Computed values

r2SCAN predicts that Ti at a Ru site of the [-111] Σ7 (321) symmetric tilt grain boundary in RuAl with the CsCl structure (Ru substitutional site, 2.1 Å off the boundary plane, 1 solute/1.00 nm²) (remark: not checked against measurements) has an energy of the segregated solute minus that of the solute on a substitutional site in bulk RuAl of -0.42 eV.